At the DFT-r2SCAN level, Li₂BaS₂ in I4/mmm, No. 139 shows a mean Bader charge (Li) of 0.87 e, a mean Bader charge (Ba) of 1.49 e and a mean Bader charge (S) of -1.61 e.
According to DFT-r2SCAN, MnScInS3 in Pnma has a mean Bader charge (Mn) of 1.14 e, a mean Bader charge (Sc) of 1.86 e, a mean Bader charge (In) of 0.66 e and a mean Bader charge (S) of -1.22 e.
At the DFT-r2SCAN level, SrLa7 in Immm shows a mean Bader charge (Sr) of 0.98 e and a mean Bader charge (La) of -0.14 e.
According to DFT-r2SCAN, AgNO₃ in Pbca, No. 61 has a mean Bader charge (Ag) of 0.77 e, a mean Bader charge (N) of 0.88 e and a mean Bader charge (O) of -0.55 e.